AuCaIn (#62), (100) facet, film 7.3 angstroms in thickness | HSE12 (remark: doubtful: it includes the strain energy of another functional's geometry) | surface energy γ 0.9 J/m²
CsSrBiBr6 (P312), neutral Bi-on-Br antisite, 27-atom cell, from the pure elements | DFT (PBEsol) | defect formation enthalpy ΔHf 3.8 eV
Mo7Ti (#123), vanadium at the Mo position (site 2 of 4), on 1 of 28 sublattice sites | r2SCAN meta-GGA | substitutional energy -0.1 eV
L12 Pt3Sn (Pm-3m), Y substituting for Sn, 1 in 8 | rVV10 | electronic density of states near the Fermi level (within about 0.4 eV) 0.385 states/eV per atom
ordered Sn0.25Ge0.75Se2 (#5), Te at the Se position (TeSe) (site 4 of 4), on 1 of 24 sublattice sites | r2SCAN meta-GGA | substitutional energy 0.5 eV
GaNi2Sc4Zn (#166), (10-10) facet, film 5.3 angstroms in thickness | DFT (PBEsol) | electronic density of states near the Fermi level (within about 0.2 eV) 0.944 states/eV per atom
Sc5CuS8 (F-43m) | HSE06 hybrid DFT | calculated bandgap 2.2 eV
InRh3 (#59) | DFT (PBEsol) | electronic density of states near the Fermi level (within about 0.2 eV) 1.075 states/eV per atom
CaGeO6Se (#149), (11-20) facet, film 7.3 angstroms in thickness | DFT-LDA | electron affinity (EA) 5.1 eV
In2AlGa3P6 (Cm) | PET-OMAD-S (machine-learned potential) | V/N 22 A^3/atom
LaSi4Sr (#119) | MS-PBEl | electronic density of states near the Fermi level (within about 0.2 eV) 0.299 states/eV per atom
LiSrBi (P4/nmm), (100) surface, 12.0 Å film | HSE06 hybrid DFT | ionization potential 3.7 eV